Simulation summary

Crystal; Symmetry; Method; Result
C₈H₁₀Cl₂N₆Zn; C2/c; r2SCAN+rVV10; "electron density of states mass 4.3 m_e; effective density of conduction states at 300 K 2.2e+20 per cm³; distance to the next conduction band 0.07 eV; hole mass 2.2 m_e; hole density of states mass 2.6 m_e; effective density of valence states at 300 K 1e+20 per cm³"
Na2AgOsCl8; P2/m; r2SCAN+rVV10; sizes of spin moments (with spin-orbit coupling, Os) 1.29 μB